Computed values

surface-hydroxylated anatase TiO2(001) (4.7 OH_t/nm²), I atom (bonded to Hf, and to Ti of the surface; one of 3 alike) of intact adsorbed HfI4, coverage 0.78 per nm² by HSE06 ΔSCF on r²SCAN+rVV10 geometries (remark: not checked against measurements; the real surface's full reconstruction is left out) → core-level I 3d5/2 binding-energy shift (relative to I bonded to Hf in gaseous HfI4) -1.52 eV
hydroxylated monoclinic ZrO2(-111), with 4.5 bridging OH per nm², I atom (bonded to C, and to Zr of the surface) of intact adsorbed EtI, coverage 0.75 per nm² by PBEsol ΔSCF on r²SCAN+rVV10 geometries (remark: not checked against measurements) → core-level I 3d5/2 binding-energy shift (relative to I bonded to C in gaseous EtI) -0.71 eV
bare m-HfO2(-111) surface, I atom (bonded to Hf, and to 2 Hf of the surface) of intact adsorbed HfI4, coverage 0.76 per nm² by PBEsol ΔSCF on r²SCAN+rVV10 geometries (remark: not checked against measurements) → core-level I 3d5/2 binding-energy shift (relative to I bonded to Hf in gaseous HfI4) -1.61 eV